Computed values

Task: estimate the DFT (PBEsol) result for the (10-10) Sc3RhAl3Sn2 surface (space group P-62m) (6.0-Å-thick slab).
Answer: WF 3.87 eV

Task: estimate the DFT (PBEsol) result for the (001) SrPdSi surface (space group P2_13) (6.5-Å-thick slab).
Answer: density of states within about 0.2 eV of the Fermi energy 0.528 states/eV per atom

Q: What does DFT (r2SCAN) give for the (110) LaAuSn surface (space group F-43m) (4.9-Å-thick slab)?
A: The VBM depth below vacuum is 3.30 eV.

Q: What does hybrid DFT (HSE06) give for a neutral Cr vacancy defect (VCr) in CrAu5 (space group Cmmm) (in the gold-rich limit, using a cell of 24 atoms) (remark: doubtful: it includes the strain energy of another functional's geometry)?
A: The formation energy is 0.45 eV.

Task: estimate the MACE-MPA-0 (machine-learned potential) result for BaPdZn2 (space group R3m).
Answer: lowest zone-center optical phonon frequency (negative if imaginary) 43.33 1/cm

Task: estimate the DFT (PBEsol) result for Sc4TiSb5 (space group I4/mmm).
Answer: elastic tensor component C33 181.7 GPa, elastic tensor component C44 22.93 GPa, polycrystalline Poisson's ratio ν (Hill average) 0.284, polycrystalline longitudinal sound velocity 4.668 km/s, polycrystalline shear wave velocity 2.563 km/s and θD^el 296.2 K

Task: estimate the DFT-LDA result for the (010) K5AuCl4 surface (space group C2/m) (8.9-Å-thick slab).
Answer: VBM depth below vacuum 5.03 eV

Task: estimate the SevenNet-l3i5 (machine-learned potential) result for the (100) surface of V2PtSi2 (space group P4/mbm) (6.2 Å film).
Answer: E_surf 1.33 J/m^2

Task: estimate the MACE-MPA-0 (machine-learned potential) result for a Cl-on-P substitution (ClP) in Rh4SiP (space group R-3m) (sublattice concentration 1/4).
Answer: substitution energy E_sub 5.26 eV

Q: What does DFT (r2SCAN) give for MgZr3Ir2NiGa2 (space group Amm2) (remark: doubtful: the k-mesh, or the interpolation on it, may be too coarse)?
A: The a-axis lattice constant is 3.339 angstrom, the b is 12.68 angstrom and the lattice constant c is 7.266 angstrom.

Task: estimate the hybrid DFT (HSE06) result for a neutral Ge-on-Si antisite (next to 4 Sn) in Sn2Ge5Si5 (space group P-4m2) (48-atom cell).
Answer: theoretical max. energy gap near EF 0.769 eV and theoretical E_LUMO − E_HOMO 0.769 eV

Task: estimate the HLE16 result for a Ti-on-In substitution (TiIn) in chalcopyrite CuInTe2 (sublattice concentration 1/10) (remark: doubtful).
Answer: theoretical max. energy gap near EF 0.537 eV
Experimentally, undoped CuInTe2 (chalcopyrite, I-42d) has a band gap of 0.98 eV.